Calculated properties

amorphous 1:3:6 indium-gallium-zinc oxide, O atom (bonded to 1 Ga and 3 Zn; to 1 Ga and 2 Zn without the defect; 3.35 Å from the defect) at interstitial H (charge +1; as a hydroxyl; nearest metals Zn at 2.3 Å, Zn at 2.4 Å, Zn at 2.5 Å, Zn at 2.6 Å and In at 2.8 Å) / r²SCAN (remark: not checked against measurements; a learned potential made the glass; includes a lasting rearrangement of the glass; without the cell's charged background, about 0.2 eV higher per unit of positive charge; with the core hole its sign may differ) / initial-state O 1s binding-energy shift (relative to its element's mean in the defect-free film) 0.21 eV / initial-state O 1s binding-energy shift (relative to the same atom without the defect) 0.53 eV
MgAl2O4 spinel (Fd-3m), Ag on Mg's site / HSE06 / emission width at 300 K (electron capture at charge 0) 0.74 eV
amorphous In-Zn oxide (In:Zn = 1:2), O atom (bonded to 2 In and 2 Zn; to 2 In and 3 Zn without the defect; 2.87 Å from the defect) at an O vacancy holding two H (charge 0; as two H on metals; the missing O was bonded to 2 In and 2 Zn; nearest metals In at 2.1 Å, Zn at 2.2 Å, Zn at 2.4 Å, In at 2.8 Å and Zn at 3.0 Å) / LAK on r²SCAN geometries (remark: such values missed their lab check; a learned potential made the glass; includes a lasting rearrangement of the glass) / quadrupole coupling C_Q of ¹⁷O 1.49 MHz
amorphous In-Ga-O with In:Ga = 1:2, In atom (bonded to 6 O; 2.71 Å from the defect) at interstitial H (charge +1; as a hydroxyl; nearest metals Ga at 2.4 Å, In at 2.6 Å, In at 2.7 Å, In at 2.9 Å and Ga at 3.1 Å) / r²SCAN (remark: such values missed their lab check, which had only other elements; a learned potential made the glass) / quadrupole coupling C_Q of ¹¹⁵In 211 MHz / field-gradient asymmetry η 0.44
gaseous RuH(CH3O)(cod)(CO)2, cod: 1,5-cyclooctadiene / ωB97X-D3(BJ) / dipole moment 4.54 D
polar orthorhombic (Pca21) ZrO2 with N on 3.12% of the anion sites and compensating vacancies on 1.56% of the O sites, clamped to the polar phase's (001) plane at -2% biaxial strain, in its own lowest orientation, Zr32O61N2 cell / r²SCAN+rVV10 (remark: not checked against measurements) / shortest edge of the pseudocubic cell 4.963 Å / middle edge of the pseudocubic cell 5.161 Å / longest edge of the pseudocubic cell 5.292 Å
amorphous SiO2 with 4.1 OH per nm², gain peak (mostly the antisymmetric Si-O stretch of O bonded to two Si) in the infrared difference spectrum (after less before, reacting groups only, field normal to the surface, 20 cm-1 line width) of the step O-H* + SiMe3(NC4H8) → O-SiMe2(NC4H8)* + CH4, 1.5 nm² cell / r²SCAN+rVV10 (remark: not checked against measurements; one small patch, and a learned potential made the glass; the product may have lower forms) / infrared intensity gained (per cell, as that of one line of the same height) 240 km/mol
amorphous In-Ga-Zn oxide (In:Ga:Zn = 2:3:1), O atom (bonded to 3 In and 1 Zn at 1.96 to 2.20 Å), defect-free, quenched sample 7 / LAK on r²SCAN geometries (remark: such values missed their lab check; a learned potential made the glass) / quadrupole coupling C_Q of ¹⁷O -2.27 MHz